First-principles data

a free-standing (100) film of 8 cation layers cut from polar orthorhombic (Pca21) HfO2, polar axis c, with 2 × (O replaced by 2 F) on each face per 25 Å² cell / r2SCAN+rVV10 (remark: not checked against measurements; the k-mesh can miss a band edge) / E_vac − E_VBM averaged over both surfaces 9.53 eV / electron affinity referenced to the mean vacuum level of the two surfaces 4.49 eV / computed E_g (counting any surface states) 5.0 eV